Calculated properties

With r2SCAN+rVV10, we obtain for the Ti2GaN(0001)/Cu3Au(111) interface an interfacial work of separation of 4.17 J m⁻², a d_min (film–substrate) of 2.51 Å and a contact potential difference V_CPD of -0.11 eV.